r²SCAN+rVV10 gives Cs6Br3Cl2 (C2/m, monoclinic) a shortest Cs–Cl distance of 3.49 Å and a shortest Cs–Br distance of 3.57 Å.

r²SCAN + spin-orbit coupling gives SrFeGe (P4/nmm, tetragonal) a MCA constant of 0.15 MJ/m³ and a magneto-crystalline anisotropy energy E_MCA of 0.066 meV per magnetic atom.

r²SCAN + spin-orbit coupling gives MnAg4Au4 (I4/mmm, tetragonal) a Mn orbital moment for magnetization along the c axis of 0.005 Bohr magnetons and a m_orb(Mn) for M ∥ [110] of 0.007 Bohr magnetons.

r²SCAN + spin-orbit coupling gives BaYMn2S5 (P4/mmm) a Mn orbital moment for magnetization along the c axis of 0.000 Bohr magnetons and an orbital moment of Mn for a-axis magnetisation of 0.007 Bohr magnetons.

r²SCAN with HSE06 band edges gives La replacing Ba in BaCa2(CO3)2F2 (Cmcm, orthorhombic) (under the most favorable growth conditions for the defect) (remark: further charges may be stable) a formation energy in the +1 charge state with the Fermi level at the valence band maximum of -2.78 eV.

r²SCAN+U gives FrMn2F6 (Imma, orthorhombic) a computed minimum direct band gap of 0.21 eV and a bandgap calculated with spin–orbit coupling (SOC) of 0.21 eV.

r2SCAN predicts that YNi2Ir3 (P6/mmm, hexagonal) has a Vzz(Ir) of -18.6 ×10²¹ V/m², an Ir-site field-gradient asymmetry parameter of 0.13, an absolute value of the nuclear quadrupole coupling constant of iridium of 368 MHz and a max. NQR freq. (Ir) of 184 MHz.

r²SCAN with HSE06 band edges gives La replacing Ba in Ba2ZnSi2O7 (C2/c, monoclinic) (under the most favorable growth conditions for the defect) (remark: further charges may be stable) a formation energy in the +1 charge state with the Fermi level at the valence band maximum of -2.96 eV.

r²SCAN+rVV10 gives BaAg2SnSe3S (P1, triclinic) a root-mean-square displacement of silver atoms along a at 298 K of 0.171 Å, an rms displacement of Ag along the b axis at 298 K of 0.173 Å, a u_rms,∥c(Ag, 298 K) of 0.185 Å, a root-mean-square displacement of barium atoms along a at 298 K of 0.128 Å, an rms displacement of Ba along the b axis at 298 K of 0.121 Å and a u_rms,∥c(Ba, 298 K) of 0.119 Å.

DD-RSH-CAM predicts that a vacant O site in Y3ScO6 (Cmc2_1, orthorhombic) (crystallographic site 8b, atomic coordinates (0.16, 0.01, 0.27)) has a (2-/1-) thermodynamic transition level below the conduction band edge of 0.28 eV.

HSE06 predicts that antisite Sb on the Al sublattice in In2AlSb3 (I-4m2, tetragonal) has a (1+/2+) thermodynamic transition level above the valence band edge of 0.25 eV, a (1+/2+) thermodynamic transition level below the conduction band edge of 0.69 eV, a (0/1+) thermodynamic transition level above the valence band edge of 0.62 eV and a (0/1+) thermodynamic transition level below the conduction band edge of 0.32 eV.

r²SCAN + spin-orbit coupling gives holes in TlInS2-III (P63/mmc) (remark: The undoped crystal's own electrons and holes change the coefficient by 10 μV/K or more up to 10¹⁸ per cm³ at 600 K and up to 10¹⁹ at 900 K, and the second set's often at heavier doping and lower temperature too. Those values hang on the gap, and on giving electrons and holes the same relaxation time. r2SCAN usually makes a gap too narrow. HSE06 gives these bands a gap of 0.82 eV) a thermopower S with 1e+18 carriers/cm³ at 900 K of 24 μV K⁻¹ and a thermopower S with 1e+21 carriers/cm³ at 900 K of 90 μV K⁻¹.

GW (G₀W₀@r²SCAN) gives elpasolite Cs2KCrF6 a CBM splitting between the two spin channels of 0.54 eV.

r2SCAN predicts that Nb2AuN (Cmcm) has a Vzz(Au) of 24.1 ×10²¹ V/m², an Au-site field-gradient asymmetry parameter of 0.34, an absolute value of the nuclear quadrupole coupling constant of gold of 318 MHz and a max. NQR freq. (Au) of 162 MHz.

HSE06 predicts that the P–P complex (P_C–P_C) in cubic diamond (C) (remark: P_C–P_C(0) is lower with its parts further apart) has a complex binding energy (neutral defects, energy cost of separating the pair) of -0.01 eV.

r²SCAN+rVV10 predicts that P2_1/m MoTe2(001)/P-62m TaN(11-20) (remark: this method missed its lab check) has a shortest interfacial contact distance of 3.29 Å and a contact potential difference (CPD) of -0.33 eV.

r2SCAN gives grossular (Ca3Al2Si3O12) (T/K = 600) a lattice thermal conductivity of 5.6 W m-1 K-1, a lattice thermal conductivity without isotope scattering of 5.6 W m-1 K-1, a lattice thermal conductivity at a grain size of 100 nm of 4.4 W m-1 K-1, a lattice component of thermal diffusivity of 1.6 mm²/s, a volumetric heat capacity at constant volume of 3.52 MJ/(m³ K) and a mode-heat-capacity-weighted average anharmonic linewidth as a percentage of frequency of 2.2.

r2SCAN gives GaVO2 (C2/m, monoclinic) a Neel temperature of 152 K and a Weiss constant θ of 33 K.

r2SCAN gives amorphous Fe81B13Si6 (remark: a learned potential made the glass) an elastic modulus of 144.501 GPa.

r²SCAN + spin-orbit coupling predicts that GdO(NO3) (Aem2, orthorhombic) has a Gd orbital moment for magnetization along the c axis of 0.015 Bohr magnetons and a Gd orbital moment for magnetization along the b axis of 0.015 Bohr magnetons.

r²SCAN + spin-orbit coupling predicts that Zr2TiPd4Sb4 (I-42m, tetragonal) (remark: The undoped crystal's own electrons and holes change the coefficient by 10 μV/K or more up to 10¹⁸ per cm³ at 600 K and up to 10¹⁹ at 900 K, and the second set's often at heavier doping and lower temperature too. Those values hang on the gap, and on giving electrons and holes the same relaxation time. HSE06 gives these bands a gap of 0.79 eV) has a S_undoped(300 K) with DOS scattering of 128 μV K⁻¹.

HSE06 predicts that Nb replacing Ti in 1T-TiS2 (P-3m1, trigonal) (remark: further charges may be stable) has a (0/1+) thermodynamic transition level above the valence band edge of 0.40 eV and a (0/1+) thermodynamic transition level below the conduction band edge of 0.22 eV.

r²SCAN+U predicts that Ti2O2F3 (Cc, monoclinic) has a net magnetization of 0.14 μ_B/atom.

r²SCAN+rVV10 gives TaIrSe4 (Cm, monoclinic) a Vzz(Ir) of 12.1 ×10²¹ V/m², an Ir-site field-gradient asymmetry parameter of 0.47, an absolute value of the nuclear quadrupole coupling constant of iridium of 239 MHz and a max. NQR freq. (Ir) of 124 MHz.